Calculated properties

When an O atom (bonded to 2 In and 2 Zn; 3.46 Å from the defect) at an O vacancy holding one H (charge -1; as H on metal; the missing O was bonded to 2 In and 2 Zn; nearest metals Zn at 1.7 Å, In at 1.8 Å, Zn at 2.0 Å, In at 2.4 Å and In at 3.5 Å) in amorphous In-Ga-Zn oxide (In:Ga:Zn = 2:1:3) is calculated with r2SCAN (remark: such values missed their lab check; a learned potential made the glass; it may ionize in a larger cell; metals trap two of the electrons, and in HSE06 such forms are almost never as stable as charge +1), the quadrupole coupling C_Q of ¹⁷O is -0.84 MHz and the field-gradient asymmetry η is 0.66.
When an O atom (bonded to 3 Ga; 3.82 Å from the defect) at an O vacancy holding one H (charge +1; as H on metal; the missing O was bonded to 3 Ga; nearest metals Ga at 1.6 Å, Ga at 2.0 Å, Ga at 3.0 Å, Ga at 3.1 Å and Zn at 3.3 Å) in amorphous Ga-Zn-O with Ga:Zn = 5:1 is calculated with LAK on r²SCAN geometries (remark: such values missed their lab check; a learned potential made the glass; includes a lasting rearrangement of the glass), the quadrupole coupling C_Q of ¹⁷O is 5.57 MHz.